fluorinated m-HfO2(-111) at a coverage of 18.3 F atoms nm⁻², Hf atom (bonded to 4 N, and to 2 F of the surface) of intact adsorbed Hf(NMe2)4, coverage 0.76 × 10¹⁴ cm⁻² / HSE06 ΔSCF on r2SCAN+rVV10 geometries (remark: its lab check passed, but had no case like this; the surface is metastable, as it has a lower form; a bond of the surface opens; less sure for a transition metal in a compound) / Hf 4f7/2 relative binding energy (substrate line set to zero): -0.74 eV